According to r2SCAN+U, MnCoYF7 in Cc, #9 has a cell volume per atom of 13 Å³/atom.
At the r2SCAN+rVV10 level, Ga3RhO6 in R3 shows a D_calc of 6.86 g cm⁻³, an energy above the convex hull of competing phases of 31 meV per atom and an E_coh per atom of 4.98 eV atom⁻¹.
According to DFT (r2SCAN), NbSn7S12 in Pm, #6 (remark: the magnetic order is undecided) has a maximum local magnetic moment of 0.59 Bohr magnetons, a magnetization of 0.02 T, a spin polarization ratio at the Fermi energy (absolute value) of 100 % and an energy advantage of parallel spin alignment over the best alternative arrangement of 0.0 meV per magnetic atom.
According to r2SCAN+rVV10, GeIr2O7 in C2221, #20 has a maximum local magnetic moment of 0.56 Bohr magnetons, a magnetization of 0.00 T and a spin polarization ratio at the Fermi energy (absolute value) of 0.00 %.
According to r2SCAN+U, VOF in Pna21, #33 has a magnetic moment of 0.7 μ_B/atom.
According to r2SCAN+rVV10, SnMnBi2S6 in Pmn21, #31 has a maximum local magnetic moment of 4.22 Bohr magnetons, a magnetization of 0.00 T and an energy advantage of parallel spin alignment over the best alternative arrangement of -16 meV per magnetic atom.
According to r2SCAN+rVV10, Zn2OCN2 in P-4m2, #115 has a cell volume per atom of 12 Å³/atom.
At the DFT (PBEsol) level, the (1 2 1) FeNa2N2 surface in Ibam, #72 shows a surface energy per unit area of 0.5 J m⁻².
At the DFT (r2SCAN) level, VSrO3 in P63/mmc, #194 shows a compression modulus of 143 GPa.
According to DFT (r2SCAN), ZrTi2Mo18Se24 in P-1 has a calculated band gap E_g of 0.2 eV.
At the r2SCAN+rVV10 level, MgSiCO5 in Pmmn, #59 shows a cell volume per atom of 13 Å³/atom.
At the DFT (r2SCAN) level, Pd11Ni2Sb2 in C2/m, #12 (remark: the magnetic order is undecided) shows a maximum local magnetic moment of 1.10 Bohr magnetons, a magnetization of 0.14 T and a spin polarization ratio at the Fermi energy (absolute value) of 36 %.
According to DFT (r2SCAN), BeCN2 in P21/c, #14 has a magnetic moment of 0.0 μ_B/atom.
According to the learned potential PET-MAD, at its own relaxed structure and not DFT's, Nb2CS in P-1, #2 has a volume V after geometry optimisation with a machine-learned force field of 15.17 Å³/atom, a MLFF-predicted E_form after MLFF relaxation of -0.697 eV atom⁻¹ and a machine-learned force field energy above the hull of competing phases at MLFF-optimised geometries of 262 meV per atom.
At the DFT (r2SCAN) level, Al3YN4 in Pmc21, #26 shows a D_calc of 4.01 g cm⁻³, an energy above the convex hull of competing phases of 43 meV per atom and an E_coh per atom of 5.93 eV atom⁻¹.
At the DFT (r2SCAN) level, FeYGe in Cmcm, #63 shows a cell volume per atom of 19 Å³/atom.